- SnGe6Si (space group Cm), neutral Ge vacancy (site 10 of 12), 48-atom cell: r2SCAN near-Fermi-level density of states (DOS, window half-width ≈ 0.4 eV) 0.122 states/eV per atom